an O vacancy holding one H in amorphous In-Ga-Zn oxide (In:Ga:Zn = 1:4:1), charge +1, with H bonded to Ga at 1.70 Å, Zn at 1.84 Å, and 2.56 Å from the nearest O / r²SCAN (remark: a learned potential made the glass; this method's wavenumbers just missed their lab check) / highest harmonic wavenumber of H 1473 cm-1 / QTAIM charge of H -0.46 e
H_i in a-In-Ga-Zn-O (In:Ga:Zn = 4:1:1), one H–Zn bond (1.73 Å) and one H–In bond (1.92 Å), first O neighbour of H at 2.58 Å, defect in the -1 charge state / r²SCAN (remark: a learned potential made the glass; this method's wavenumbers just missed their lab check) / highest harmonic wavenumber of H 1416 cm-1 / QTAIM charge of H -0.45 e